First-principles data

| formula | space group | method | remark | formation energy referenced to the P2/m phases of CoAgCu and CoAgRu [meV/atom] |
|---|---|---|---|---|
| monoclinic Co4Ag4Cu3Ru | Cm | GGA-PBEsol | doubtful: the cell and its end members may not have kept one structure | 13.73 |